DFT results

compound; space group; case; functional; remark; Sharvin conductance per width GSh/W at a Fermi-level offset of -0.2 eV [G₀/nm]; Sharvin conductance per width GSh/W at a Fermi-level offset of -0.1 eV [G₀/nm]; Sharvin conductance per width GSh/W at a Fermi-level offset of +0.1 eV [G₀/nm]; Sharvin conductance per width GSh/W at a Fermi-level offset of +0.2 eV [G₀/nm]
Mo; Im-3m; free-standing 4.91 nm thick (110) film, 22 atomic layers, 300 K, current along [001]; PBEsol + non-self-consistent spin-orbit coupling on rescaled r²SCAN geometries; not checked against measurements; 77.1; 77.2; 82.6; 90.5
Al2Sc; Fd-3m, cubic; freestanding (111) thin film (t = 1.53 nm), 13-atomic-layer slab, both surfaces Al-terminated, unrelaxed spacing of 1.64 Å to the subsurface Sc layer, T = 300 K, transport along [1-21]; PBEsol on rescaled r²SCAN geometries; not checked against measurements; 10.5; 9.09; 8.01; 6.54